crystal	symmetry	system	theory	result
MoIrSi	Pnma	Ga substituting for Si, 1 in 8	DFT-LDA	electronic DOS in a window of about ±0.4 eV centered on the Fermi energy 0.703 states/eV per atom
Ca2Pt3PdZn4	C222	Al substituting for Zn (site 2 of 3), 1 in 12	r²SCAN+SOC	electronic DOS in a window of about ±0.4 eV centered on the Fermi energy 0.299 states/eV per atom
LaMg2Pt2	I4/mmm	cobalt replacing platinum, sublattice concentration 1/10	r2SCAN meta-GGA	electronic DOS in a window of about ±0.4 eV centered on the Fermi energy 0.496 states/eV per atom
AlMoN2Ta2	P21/m	tungsten replacing tantalum (site 1 of 2), sublattice concentration 1/8	rev-vdW-DF2	electronic DOS in a window of about ±0.4 eV centered on the Fermi energy 0.399 states/eV per atom
AgCu21Ir2	P2/m	-	DFT (PBEsol)	electronic DOS in a window of about ±0.4 eV centered on the Fermi energy 0.455 states/eV per atom; ΔE_mix vs. Pmmm AgCu7 and Pmmm IrCu7 8.650 meV/atom
trinickel boride (Ni3B)	P1	-	r2SCAN meta-GGA	electronic DOS in a window of about ±0.4 eV centered on the Fermi energy 0.819 states/eV per atom
Ag5Au3PdSn3	P3m1	-	r2SCAN meta-GGA	electronic DOS in a window of about ±0.4 eV centered on the Fermi energy 0.325 states/eV per atom
AlHfO6Sr2	Fm-3m	neutral vacancy on the aluminum sublattice, supercell size: 40 atoms	r2SCAN meta-GGA	electronic DOS in a window of about ±0.4 eV centered on the Fermi energy 0.626 states/eV per atom
V15W	Cmmm	titanium replacing vanadium (site 4 of 7), doped with 3.33% titanium	HSE06 hybrid DFT	electronic DOS in a window of about ±0.4 eV centered on the Fermi energy 1.021 states/eV per atom
ScZrN	P3m1	C substituting for N, 1 in 9	HISS	electronic DOS in a window of about ±0.4 eV centered on the Fermi energy 0.464 states/eV per atom
InLa2Pd4Zn3	P-4m2	neutral vacancy on the palladium sublattice (site 2 of 3), supercell size: 30 atoms	HSE06 hybrid DFT	electronic DOS in a window of about ±0.4 eV centered on the Fermi energy 0.495 states/eV per atom
Hf3Te2	I4/mmm	sulfur replacing tellurium, doped with 25% sulfur	rVV10	electronic DOS in a window of about ±0.4 eV centered on the Fermi energy 0.545 states/eV per atom
A15 Mo3Pt	Pm-3n	tungsten replacing molybdenum, sublattice concentration 1/24	r2SCAN meta-GGA	electronic DOS in a window of about ±0.4 eV centered on the Fermi energy 0.975 states/eV per atom
CaLaMg6	P-6m2	lead replacing magnesium (site 1 of 2), sublattice concentration 1/36	r2SCAN meta-GGA	electronic DOS in a window of about ±0.4 eV centered on the Fermi energy 0.671 states/eV per atom
IPt6Te7	R3m	far configuration	r²SCAN+SOC	electronic DOS in a window of about ±0.4 eV centered on the Fermi energy 0.355 states/eV per atom
AlMgSn2Sr	I-4m2	neutral nitrogen interstitial, supercell size: 45 atoms	vdW-DF-C09	electronic DOS in a window of about ±0.4 eV centered on the Fermi energy 0.359 states/eV per atom